Calculated properties

When monoclinic TlGaSe<sub>2</sub> is calculated with r²SCAN+rVV10, the formation energy from the elements is -0.67 eV atom⁻¹.

We ran r²SCAN+rVV10 on the Ni-Bi compound NiBi<sub>3</sub> (Im-3, #204) and found that its 3d orbital population per Ni atom (occupied states) is 8.9, its centroid of the occupied Ni 3d PDOS (E<sub>F</sub> = 0) is -2.17 eV, its 6s orbital population per Bi atom (occupied states) is 1.9, its centroid of the occupied Bi 6s PDOS (E<sub>F</sub> = 0) is -11.05 eV, its 6p orbital population per Bi atom (occupied states) is 3.2 and its centroid of the occupied Bi 6p PDOS (E<sub>F</sub> = 0) is -2.97 eV.

When Ag<sub>2</sub>ICl<sub>2</sub> (Immm, #71) is calculated with r²SCAN+rVV10, the formation energy from the elements is -0.51 eV atom⁻¹.

When K2Cu3(SeO3)4 (P-1) is calculated with r²SCAN+U, the formation energy from the elements is -1.13 eV atom⁻¹.

We ran r²SCAN+rVV10 on Ba5Ag2N (Fmmm) and found that its Ba-5d N(E<sub>F</sub>) per eV per Ba atom is 0.81, its Ag-4d N(E<sub>F</sub>) per eV per Ag atom is 0.023 and its N-2p N(E<sub>F</sub>) per eV per N atom is 0.14.

When barium yttrium silicide (BaYSi<sub>4</sub>) (Pbam, #55) is calculated with DFT-r2SCAN, the product of resistivity and electron mean free path along the least favourable axis is 39.7 ×10⁻¹⁶ Ω m².

We ran r²SCAN+rVV10 on La<sub>4</sub>Sb<sub>2</sub>AsTe (P2/m, #10) and found that its minimum La–As interatomic distance is 3.14 Å, its minimum La–Sb interatomic distance is 3.18 Å and its minimum La–Te interatomic distance is 3.24 Å.

We ran r²SCAN+U on Mn3Cr2Nb(PO4)6 (P1) and found that its average volume per atom is 12.1 Å³ per atom.

When the Ti-Mo-Zn compound Ti<sub>2</sub>MoZn (P4/mmm, #123) is calculated with DFT-r2SCAN, the unscreened free-electron (Drude) plasma energy is 4.56 eV, the lowest principal unscreened plasma frequency is 4.03 eV, the energy of the lowest plasmon mode is 13.19 eV, the absorptance averaged over the solar spectrum in the opaque limit is 43 %, the light transmittance τ<sub>v</sub> of a 10 nm layer is 19 % and the spectral extent of optical hyperbolicity is 0.00 eV.

When barium copper neptunium selenide (BaCuNpSe<sub>3</sub>) (P2<sub>1</sub>/m, #11) is calculated with r²SCAN+rVV10, the hole effective mass at 2 degrees from the crystallographic a direction is 0.46 m_0, the hole mass 2° off the ab-plane normal is 2.5 m_0 and the b-axis hole mass m<sub>h</sub>,b is 6.1 m_0.

When CsNi(SCN)<sub>3</sub> (P2<sub>1</sub>/c, #14) is calculated with DFT-r2SCAN, the formation energy from the elements is -0.14 eV atom⁻¹.

We ran DFT-r2SCAN on the Ti-Rh-Sn compound Ti<sub>2</sub>Rh<sub>3</sub>Sn (P-3m1, #164) and found that its unscreened free-electron (Drude) plasma energy is 2.41 eV, its lowest principal unscreened plasma frequency is 2.26 eV, its energy of the lowest plasmon mode is 13.08 eV, its absorptance averaged over the solar spectrum in the opaque limit is 48 %, its light transmittance τ<sub>v</sub> of a 10 nm layer is 25 % and its spectral extent of optical hyperbolicity is 0.00 eV.